## amorphous InGaO_x (In/Ga = 1/1), O atom (bonded to 3 In and 1 Ga; to 3 In without the defect; 2.24 Å from the defect) at an O vacancy with one H 2.1 Å away (charge -1; as H on metal; the missing O was bonded to 2 In and 1 Ga; the metals nearest to the vacant site are Ga at 1.6 Å, In at 2.0 Å, In at 2.2 Å, In at 3.7 Å and Ga at 3.7 Å)
HSE06 on r2SCAN geometries results
remark: such values missed their lab check; a learned potential made the glass; it may ionize in a larger cell; metals trap two of the electrons, and in HSE06 such forms are almost never as stable as charge +1
electric quadrupole coupling constant C_Q of the O-17 nucleus: 2.80 MHz

## migration of the O atom deeper into Rh at its (100) surface, O areal density 1.7 nm⁻², from the energetically preferred site in the top 2.15 Å to that 2.15–4.3 Å below the surface
r2SCAN+rVV10 on rescaled rev-vdW-DF2 geometries results
remark: not checked against measurements; the saddle leads to a state with a displaced host atom; not the effective barrier, as the route passes a lower minimum that would trap the atom
energy of the saddle point relative to the starting site, without zero-point energy: 2.36 eV

## diamond cubic Si in Fd-3m, Pt on Si's site next to Zn on Si's site, charge -1, spin 1/2, about Cs symmetry, nucleus: Si with 4 Si at 2.35 to 2.36 Å, 5.9 Å from the atom with the most spin, mean of 2 alike
DD-PBE0 on HSE06 geometries results
remark: sensitive to the k-mesh
N↑ − N↓ in the atom's Voronoi cell: 0.027 electrons

## freestanding 1L h-BN, one impact of a neutral 25 eV F atom, incident along the normal, on a line that passes 0.71 Å from B at the top and 0.73 Å from N at the top, slab at 0 K
r2SCAN+rVV10 on r2SCAN geometries results
remark: not checked against measurements; one trajectory, not a mean
ΔE_lasting = E(relaxed slab with F) + E(whatever left it, at rest) − E(untouched slab) − E(free F): -1.47 eV

## monoclinic HfO2 (-111) surface after fluorination (18.3 × 10¹⁴ F atoms/cm²), C atom (bonded to H and 2 C, and to Hf of the surface) of intact adsorbed MgCp2, surface coverage 0.76 nm⁻²
PBEsol ΔSCF on r2SCAN+rVV10 geometries results
remark: not checked against measurements; the surface is metastable, as it has a lower form; partly dissociated, with a bond stretched by over 18%; a bond of the surface opens
chemical shift of the C 1s binding energy against C with H, 2 C and Mg neighbours in magnesocene vapour: 1.17 eV

## GaN, defect pair of an interstitial fluorine atom and a cadmium atom occupying a gallium lattice site (F_i–Cd_Ga), lowest-energy configuration for each charge state
HSE06 results
remark: the spin is unsure; not checked against measurements
acceptor level (0/-) above E_v: 0.95 eV
dε(0/-1)/dP, referenced to the VBM: -18 meV/GPa
d(E_C − E_T)/dp, 0/-1 level: 56 meV/GPa

## TiZrPb2O6 in #160, rhenium atom occupying a lead lattice site (Re_Pb), Wyckoff 3a site, 9-fold coordinated by O, mean neighbour distance 2.77 Å
r2SCAN results
remark: this charge state isn't settled
nearest-neighbor Re-O distance (charge state +4): 1.68 Å
Re displacement from the ideal lattice site, charge state +4: 0.99 Å
nearest-neighbor Re-O distance (charge state +2): 1.90 Å
Re displacement from the ideal lattice site, charge state +2: 0.84 Å
nearest-neighbor Re-O distance (charge state 0): 2.02 Å
Re displacement from the ideal lattice site, charge state 0: 1.41 Å

## vertically stacked bilayer of PtSSe over HfS2 (PtSSe ordered S-Pt-Se from below) in AbC CbA stacking, stacking written from the bottom layer up, anion sites capitalized, lattice mismatch fully accommodated by strain
LDA results
remark: not checked against measurements
E − E(AbC AcB): 71.62 meV per unit cell
perpendicular distance between facing atomic planes of neighbouring layers: 3.442 Å
change in electrostatic potential from the bottom vacuum to the top vacuum: 851.2 mV